When B1 lanthanum monoselenide is calculated with GGA-PBE, the heat of formation is -1.99 eV/atom. As measured, LaSe (Fm-3m) has a formation enthalpy of -398.5 kJ/mol (298 K). We ran r2SCAN+U on ZnFe₃O₂(PO₄)₂ (P2₁/m, #11) and found that its average volume per atom is 11.1 A^3/atom. When CsKAgSb (Pnma, #62) is calculated with r2SCAN+rVV10, the theoretical density is 4.54 g/cm³, the formation energy with respect to competing phases is 11 meV/atom and the E_coh is 2.40 eV/atom. We ran r²SCAN on BeSiO₃ (C2/c, #15) and found that its theoretical density is 2.84 g/cm³, its formation energy with respect to competing phases is 67 meV/atom and its E_coh is 6.35 eV/atom. When Pr₂Mg₅Bi₅ (R3̄m, #166) is calculated with r²SCAN, the theoretical density is 6.66 g/cm³ and the D(EF) is 0.204 per eV per atom. We ran r²SCAN on LuTaOs₂ (Pm3̄m, #221) and found that its calculated band gap is 0.00 eV. When ThSe (Fm-3m) (no spin) is calculated with r²SCAN, the modulus of elasticity in shear is 29.3 GPa and the Young's modulus of elasticity is 80.4 GPa. We ran r²SCAN on Mn3AlH (P4mm) and found that its heat of formation is -0.20 eV/atom. We ran r²SCAN on Mg₂Co₃Ni (P6₃/mmc, #194) and found that its maximum local magnetic moment is 1.77 μ_B, its spontaneous magnetization is 0.75 T, its modulus of the electron spin polarization P(EF) is 48 % and its ferromagnetic stabilization energy relative to the lowest competing magnetic order is 17 meV per magnetic atom. When TlIn₂GaTe₄ (I222, #23) is calculated with r²SCAN, the net magnetic moment μ is 0.00 μ_B/atom. When NiFe₂O₂F₄ (P4₂/mnm, #136) is calculated with r2SCAN+U, the net magnetic moment μ is 0.00 μ_B/atom. We ran r²SCAN on ordered Ba₀.₅Sr₀.₅CO₃ (Pmn2₁, #31) and found that its B0 is 60 GPa.